Crystal	Space group	Functional	Result
Sr₂MgCu₂	P4/mbm, No. 127	r2SCAN	interband ε2 (3 eV) 5.4; interband ε2 (5 eV) 2.0
Sc6SbP2S3	C2/m	r2SCAN	interband ε2 (0.5 eV) 44; interband ε2 (0.75 eV) 16; interband ε2 (1 eV) 6.5; interband ε2 (1.25 eV) 5.5; interband ε2 (1.5 eV) 5.1; interband ε2 (2 eV) 6.4
Sc₃RhAl₃Si₂	P6̄2m, No. 189	r2SCAN	interband ε2 (3 eV) 17; interband ε2 (5 eV) 9.5
La₂Pd₄AgSn₃	P4̄m2, No. 115	r2SCAN	interband ε2 (0.5 eV) 81; interband ε2 (0.75 eV) 37; interband ε2 (1 eV) 23; interband ε2 (1.25 eV) 19; interband ε2 (1.5 eV) 13; interband ε2 (2 eV) 13
Sc2OsRh	Fm-3m	r2SCAN	interband ε2 (0.5 eV) 14; interband ε2 (0.75 eV) 6.8; interband ε2 (1 eV) 17; interband ε2 (1.25 eV) 15; interband ε2 (1.5 eV) 18; interband ε2 (2 eV) 9.2
TaNb₄B₆	Cmmm, No. 65	r2SCAN	interband ε2 (3 eV) 15; interband ε2 (5 eV) 13
YPd₂GeSi	P4/nmm, No. 129	r2SCAN	interband ε2 (0.5 eV) 64; interband ε2 (0.75 eV) 34; interband ε2 (1 eV) 24; interband ε2 (1.25 eV) 23; interband ε2 (1.5 eV) 19; interband ε2 (2 eV) 11
ScRhAuZn	F4̄3m, No. 216	r2SCAN	interband ε2 (3 eV) 12; interband ε2 (5 eV) 7.6
Cu₄AgAu₅	P4/mmm, No. 123	r2SCAN	interband ε2 (0.5 eV) 22; interband ε2 (0.75 eV) 14; interband ε2 (1 eV) 7.1; interband ε2 (1.25 eV) 3.3; interband ε2 (1.5 eV) 2.0; interband ε2 (2 eV) 5.7
Ti₂Mo	Pnma, No. 62	r2SCAN	interband ε2 (0.5 eV) 76; interband ε2 (0.75 eV) 69; interband ε2 (1 eV) 46; interband ε2 (1.25 eV) 40; interband ε2 (1.5 eV) 40; interband ε2 (2 eV) 29
Y3Pd4Si4	Immm	r2SCAN	interband ε2 (3 eV) 6.6; interband ε2 (5 eV) 8.1
HfRhPt₆	P4/mmm, No. 123	r2SCAN	interband ε2 (0.5 eV) 102; interband ε2 (0.75 eV) 76; interband ε2 (1 eV) 42; interband ε2 (1.25 eV) 30; interband ε2 (1.5 eV) 27; interband ε2 (2 eV) 31